Within HSE, V_O + 2 H near the m-HfO2(001)/a-SiO2 interface (0.2 Å into the monoclinic HfO2 from interface 1) (remark: one site in one model; the defect moves or rebonds away from this site; the passivant doesn't stay bonded at the defect; not checked against measurements) is found to have a binding energy (positive if bound) relative to 2 separate atoms of interstitial H 3.2 Å into the amorphous SiO2 (Fermi level at the VBM of monoclinic HfO2) of -1.96 eV and a binding energy (positive if bound) relative to 2 separate atoms of interstitial H 3.2 Å into the amorphous SiO2 (Fermi level at mid-gap of monoclinic HfO2) of -1.96 eV.
A Zn atom (neighbours O at 1.89, 2.02, 2.06 and 2.15 Å; nearest metal Ga at 2.80 Å; 2.44 Å from the defect) at interstitial H (charge +1; as a hydroxyl; nearest metals Zn at 2.4 Å, Zn at 2.5 Å, Zn at 2.5 Å, Ga at 3.0 Å and Zn at 3.0 Å) in amorphous Ga-Zn oxide (Ga:Zn = 1:1) was studied in r²SCAN (remark: not checked against measurements; a learned potential made the glass; without the cell's charged background, about 0.2 eV higher per unit of positive charge; with the core hole its sign may differ), where its initial-state contribution to the Zn 1s binding energy shift from the average over Zn atoms in the defect-free film equals 0.43 eV and its initial-state contribution to the Zn 1s binding energy shift, referenced to the same atom with no defect present equals 0.52 eV.
The complex formed by substitutional C on the O site and substitutional Y on the Hf site in monoclinic HfO2 (charge +2, spin 1/2, on the O site with 3 Hf at a mean 2.08 Å, about C1 symmetry, nucleus: Hf with 6 O at 2.03 to 2.28 Å and 1 C at 2.52 Å, 2.52 Å from the atom with the most spin) was studied in DD-PBE0 on HSE06 geometries, where its net spin within the atom's Voronoi cell equals 0.051 electrons.
outward diffusion of H at the Si-terminated MnP-type RhSi(011) surface (axes b < a < c, the most weakly bound atom of an adsorbed layer of 10.1 H atoms/nm² (8 per cell), with the others left on the surface, from its most stable site up to 2.15 Å deep to that on the surface) was studied in BEEF-vdW on rescaled rev-vdW-DF2 geometries (remark: not checked against measurements), where its overall activation energy (no ZPE) equals 0.09 eV.
Within binary-encounter-Bethe (BEB) theory on G0W0 levels//ωB97X-D3(BJ), gaseous Y(vinyl)Cl2 (name: dichloro(vinyl)yttrium) (remark: not checked against measurements) is found to have a Maxwellian EII rate coefficient at kT_e = 2 eV of 4.4e-16 m³/s, a Maxwellian EII rate coefficient at kT_e = 3 eV of 3.8e-15 m³/s, a Maxwellian EII rate coefficient at kT_e = 5 eV of 2.5e-14 m³/s and a Maxwellian EII rate coefficient at kT_e = 10 eV of 1.2e-13 m³/s.
The complex formed by substitutional Li on the Mg site and substitutional N on the O site in MgO in No. 225 (charge +3, Cs symmetry, local vibrational mode: the 2nd highest of 3, an asymmetric O-N-O stretch) was studied in RPBE at r²SCAN's lattice (remark: its lab check passed, but had no case like this), where its harmonic frequency equals 835 1/cm.
The reaction Sc* + 3 F* + SiBr4(g) → Sc vacancy + ScF2Br(g) + SiFBr3(g) at a top Sc atom (originally bonded to 6 F) on sixfold-coordinated site on ScF3(100) (1.62 nm² cell) was studied in RPBE//r²SCAN+rVV10 (remark: r2SCAN+rVV10 missed its lab check on which materials etch; includes a rearrangement of the surface; the vacancy's form may be peculiar to r2SCAN+rVV10), where its overall reaction energy per removed atom equals 3.85 eV.
the second intermediate in the aqueous cleavage of the Si-N bond of Si(OSiH3)3-NHSiH3 (a cluster model of silicon oxynitride) by HF2⁻ with NH4⁺ (3 further explicit waters, etchant at 1 mol/L, its parts already together, associative path; at this point: adduct) was studied in ωB97M-V/SMD//B3LYP-D4, where its bond order (Wiberg) of the Si–N linkage to the departing fragment equals 0.44, its intrinsic atomic orbital partial charge on the central silicon atom equals 1.88 e, its leaving N atom charge (IAO) equals -0.94 e and its Si-F Wiberg bond order (new bond) equals 0.48.
Within LAK on r²SCAN geometries, a Zn atom (neighbours O at 1.85, 1.90 and 1.94 Å; nearest metal Zn at 2.73 Å; 2.59 Å from the defect) at an O vacancy (charge +2; the missing O was bonded to 1 In and 3 Zn; nearest metals Zn at 2.3 Å, In at 2.3 Å, Zn at 2.6 Å, Zn at 2.7 Å and Zn at 2.7 Å) in In-Zn-O in the amorphous phase (In:Zn at. ratio 1:3) (remark: such values missed their lab check; a learned potential made the glass) is found to have a QCC C_Q for Zn-67 of 51.9 MHz and an asymmetry ηQ of the quadrupole coupling tensor of 0.49.
Within r²SCAN ΔSCF on r²SCAN+rVV10 geometries, a surface O atom (bonded to H and Ti, and to Mo of the adsorbate; 0.4 Å above the adsorbate-free surface's top heavy atom) beside the adsorbed product of the step O-H* + MoO2Cl2 → O-MoO2Cl* + HCl on hydroxylated anatase TiO2(001) at a terminal OH coverage of 4.7 nm⁻² (coverage 0.78 per nm²) (remark: its lab check passed, but had no case like this; the real surface's full reconstruction is left out; the product may have lower forms) is found to have a binding energy Eb of the oxygen 1s level with respect to the vacuum level of the surface without adsorbates (calibrated to one measured line) of 537.52 eV, an oxygen 1s core-electron binding energy shift (ΔCEBE) from the same level in the substrate of 1.86 eV, an O 1s BE shift from the substrate line (initial-state part only) of 0.52 eV and a final-state (screening) contribution to the O 1s binding energy shift from the substrate line of 1.34 eV.
monolayer PtS2 on a polar monolayer of α-In2Se3-type Ga2Te3 (2×2 on √3×√3 cells, rotated by 30°, the polar layer strained to fit, the polar layer's dipole away from PtS2, which lies on its sixfold side) was studied in rev-vdW-DF2 (remark: not checked against measurements; rough, as the gap is nearly or fully closed; sensitive to the choice of valence shells), where its layer-layer binding energy equals 15.70 meV Å⁻² and its interlayer spacing d (between the facing atomic planes) equals 3.310 Å.
An O atom (bonded to 1 In and 3 Zn at 1.96 to 2.30 Å) in amorphous multicomponent oxide with In, Ga and Zn cations in a mole ratio of 2:1:3 (defect-free, quenched sample 4) was studied in HSE06 on r²SCAN geometries (remark: such values missed their lab check; a learned potential made the glass), where its ¹⁷O C_Q equals 3.19 MHz.
Within r²SCAN+rVV10, the reaction SiH4(g) + NH2* → NH(SiH3)* + H2(g) (exchange with a surface group; the two bonds swap partners) at a surface Al atom on otherwise bare AlN(10-10) (a neighbouring N bears H, 1.23 nm² cell) (remark: not checked against measurements; other bonds change too) is found to have an activation barrier from the adsorbed state of 1.60 eV, a transition state energy with respect to the isolated reactants of 0.92 eV and an activation energy of the reverse reaction starting from the adsorbed products of 2.09 eV.
gaseous Mn(iPr-amd)2 (name: bis(N,N'-diisopropylacetamidinato)manganese) was studied in binary-encounter-Bethe (BEB) theory on Hartree-Fock orbitals with an ωB97M-V threshold (remark: not checked against measurements; its ionization threshold is unsure), where its total cross section for ionization by electron impact at 50 eV equals 48.0 Å², its total cross section for ionization by electron impact at 70 eV equals 51.5 Å², its total cross section for ionization by electron impact at 100 eV equals 50.8 Å², its total cross section for ionization by electron impact at 200 eV equals 41.0 Å², its total cross section for ionization by electron impact at 500 eV equals 24.4 Å² and its total cross section for ionization by electron impact at 1000 eV equals 14.9 Å².
Within RPBE, Re_6 cluster on the clean NiAl(110) surface (unreacted with the surface) (remark: the same calculation in r2SCAN+rVV10 missed its lab check) is found to have an energy of the heaped or upright form relative to the flat-lying form of 0.37 eV.
A Zn atom (bonded to 4 O; 2.46 Å from the defect) at interstitial H (charge -1; as H on metal; nearest metals Zn at 1.7 Å, In at 2.0 Å, Zn at 2.5 Å, Zn at 3.2 Å and In at 3.3 Å) in In-Zn-O in the amorphous phase (In:Zn at. ratio 5:1) was studied in LAK on r²SCAN geometries (remark: such values missed their lab check; a learned potential made the glass; usually not the lowest form at this charge), where its QCC C_Q for Zn-67 equals -18.4 MHz.
the reaction HfCpNCl* → HfNCl* + (Cp)* on Hf/N-terminated HfN(100) was studied in optB88-vdW//rev-vdW-DF2 (remark: the same calculation in rev-vdW-DF2 missed its lab check; the saddle has no imaginary mode on a rigid slab; close to its periodic image, so may depend on the cell's size; the barrier may be too low, as DFT didn't follow the whole path; DFT didn't follow the whole path), where its Ea from the adsorbed reactant equals 1.35 eV.
the R3m phase of InGaZnO4 with germanium impurities occupying 4% of the gallium lattice sites (4.9×10²⁰ per cm³) (crystal with Ga and Zn in separate layers, periodic array of neutral dopants, at the undoped r2SCAN lattice, no spin-orbit coupling) was studied in r²SCAN (remark: not checked against measurements), where its relative band velocity at EF (doped/undoped, with the dopant-array band-folding correction) equals 1.01, its Bloch character of the unfolded band at the Fermi energy equals 98 %, its Ge-derived fraction of the band at the Fermi level EF equals 1.5 % and its host band weight on the substitution site before doping (at the Fermi surface) equals 0.6 %.
An N atom (in Cl3H2NTa; bonded to 2 H and Ta; accepting an H bond from N) of the adsorbed product of the step N-TaCl4* + NH2 → N-TaCl3(NH2)* + Cl (earlier: TaCl5 binds at N-H and loses Cl as HCl) on θ-TaN(0001), with a full layer of NH in the places of the next N (coverage 1.12 per nm²) was studied in PBEsol ΔSCF on r²SCAN+rVV10 geometries (remark: not checked against measurements; an idealized termination; the slab is probably too thin, so it may be 0.4 eV off; the product may have lower forms), where its EB(N 1s) + Φ(adsorbate-free surface) − EB(N 1s of N bonded to 3 H in gas-phase NH3) equals -4.65 eV.
Within r²SCAN molecular dynamics, one impact of a neutral 25 eV Xe atom on Si(100)-(2×1) with Cl-saturated dimers (1 Cl on each dimer Si) (incident along the normal, on a line that passes 1.91 Å from Si 1.2 Å below the top and 0.14 Å from Si 2.5 Å below the top, slab at 0 K, depths below the host's highest atom, negative above it) (remark: one trajectory, not a mean) is found to have a depth of the impinging particle after 67.8 fs of simulation time of -1.20 Å, a depth of the impinging particle after 79.7 fs of simulation time of -0.55 Å, a depth of the impinging particle after 95.3 fs of simulation time of 0.22 Å, a depth of the impinging particle after 134.3 fs of simulation time of 1.44 Å, a depth of the impinging particle after 282.7 fs of simulation time of 3.52 Å and a depth of the impinging particle after 408.7 fs of simulation time of 3.26 Å.
Within HSE06 on r²SCAN geometries, an O atom (bonded to 1 In and 2 Zn; 3.15 Å from the defect) at an O vacancy holding one H (charge -1; as H on metal; the missing O was bonded to 1 In and 2 Zn; nearest metals Zn at 1.8 Å, In at 2.4 Å, Zn at 2.4 Å, In at 3.4 Å and Zn at 3.7 Å) in In-Zn-O in the amorphous phase (In:Zn at. ratio 1:1) (remark: such values missed their lab check; a learned potential made the glass; it may ionize in a larger cell; metals trap two of the electrons, and in HSE06 such forms are almost never as stable as charge +1) is found to have a ¹⁷O C_Q of 4.74 MHz.
Within r²SCAN, Bi at the Σ5 (001) twist grain boundary in fcc Cu (substituting on the most compressed Cu site, one solute atom per 0.64 nm²) (remark: this method missed its lab check) is found to have an energy change on moving the solute from a substitutional site in bulk Cu to the segregation site of -1.05 eV.
Within rev-vdW-DF2 with HSE06 band edges, substitutional Ga on the Al site in ordered In0.25Al0.75P in No. 215 (an ordered alloy, with the pure elements as reservoirs) (remark: not checked against measurements) is found to have a formation energy with the Fermi level at midgap of 0.53 eV and an equilibrium charge state for a mid-gap Fermi level of 0.00 e.
The band of the Ge-S stretch of SH bonded to Ge (3 modes per cell) at the reacting site before the step S-H* + Hf(NMe2)4 → S-Hf(NMe2)3* + HNMe2 on Ge(100)-(2×1), with one SH and one H on each dimer, and every SH on the same side of the row (1.3 nm² cell) was studied in GGA-PBEsol (remark: not checked against measurements), where its IIR per cell (E ⊥ surface) equals 15 km/mol.
the polar Pca2₁ phase of Hf0.5Zr0.5O2 with 3.12 cat.% Sr and 3.12 cat.% W (stress-free, one quasi-random Hf15Zr15SrWO64 cell, uniform polarization reversal through the tetragonal structure) was studied in r²SCAN+rVV10, where its VTS per cation equals 34.03 Å³ and its computed band gap Eg (at the transition state) equals 3.31 eV.
Within ωB97M-V//ωB97X-D3(BJ), the gas-phase dissociative ionization e⁻ + BMe2(Me-amd) → BMe2⁺ + Me-amd + 2 e⁻ (Me-amd: N,N'-dimethylacetamidinato) (remark: not checked against measurements) is found to have a thermodynamic threshold (T = 0 K) of 11.02 eV.
N diffusion along the coincidence interface of Ru(0001) with O-terminated α-quartz SiO2(0001) (matched at 13:4 surface cells, rotated by 13.9°, SiO2 strained by -0.9% and -0.9%) was studied in RPBE (remark: the same calculation in r2SCAN missed its lab check; an idealized interface; some host atoms leave their sites in the lowest form), where its ΔE(N_i) relative to the most stable N state there equals 0.00 eV.
Within r²SCAN+rVV10 on rev-vdW-DF2 geometries, an ordered monolayer of the amine C6H7N (R-NH2 → RNH2*, R = phenyl) on unfunctionalized GaN(10-10) (4.06 molecules per nm², 2 per cell) (remark: this kind of calculation missed its lab check; such changes were mostly too negative; protons moved, so the layer isn't quite the equation's product) is found to have a ΔΦ (vacuum level shift, no band bending) of -0.72 eV.
Al(CH3)3* → Al(CH3)2* + CH3* on Mo(321) precovered with 5.4 Al atoms/nm² (1.11 nm² cell) was studied in optB88-vdW//rev-vdW-DF2 (remark: the same calculation in rev-vdW-DF2 missed its lab check on clean surfaces' barriers; an adsorbed state may be short-lived; it may split as it lands; the barrier may be too low, as DFT didn't follow the whole path), where its Ea from the adsorbed reactant equals 0.04 eV.
the reaction in which aqueous acid, as H3O⁺, hydrolyzes the Hf–N bond of a Hf(OH)3-NHHf(OH)3 cluster mimicking an oxidized hafnium nitride surface (3 further explicit waters, etchant at 1 mol/L, hydrolysis) was studied in PBE0-D3(BJ)/SMD//B3LYP-D4 (remark: this method missed its lab check; the change with temperature is unreliable; the vibrations don't confirm a saddle; the metal has fewer neighbors than in many solids, so may react far more easily than its film; the metal may hold too few waters; ωB97M-V's barriers on metals are below measured ones; forms with a further bridge, which can be much lower, were left out), where its common logarithm of the transition-state theory (TST) rate per bond per second in 1 molar etchant at 80 °C equals 5.5 and its common logarithm of the transition-state theory (TST) rate per bond per second in 1 molar etchant at 160 °C equals 7.0.
the gas-phase transition state leading from W(CO)5 and HBr to the oxidative-addition product WHBr(CO)5 (singlet path, step 1 of 2) was studied in ωB97X-D3(BJ), where its Br–H distance (bond broken in the reaction) equals 1.67 Å, its Br–H Mayer BO (bond cleaved in the reaction) equals 0.49, its r_W–Br (bond formed during the reaction) equals 2.72 Å, its bond order (Mayer) of the W–Br bond formed on going from reactants to products equals 0.51, its r_W–H (bond formed during the reaction) equals 1.86 Å and its bond order (Mayer) of the W–H bond formed on going from reactants to products equals 0.37.
The ligand transfer F* + SOCl2 → Cl* + SOFCl, which hands Cl to a top Zr atom (originally bonded to 6 F) on ZrF4(-111) in the β phase (1.80 nm² cell) was studied in HSE06-D3(BJ)//r²SCAN+rVV10 (remark: r2SCAN+rVV10 missed its lab check on barriers; includes a rearrangement after desorption; the barrier may be largely the molecule's release from another site), where its overall barrier including desorption (largest rise from any state to a later one) equals 1.59 eV.